HISS run on hafnium silicate (HfSiO4) (I4_1/amd), vanadium replacing Hf, net magnetization 0 μB (q = +1), 1 μB (q = 0) (remark: such values missed their lab check) finished: vertical emission energy if radiative (electron capture at charge +1) = 6.19 eV, vertical photoionization energy (electron release from charge 0) = 8.03 eV, vertical emission energy if radiative (hole capture at charge 0) = 0.18 eV, vertical photoionization energy (hole release from charge +1) = 2.01 eV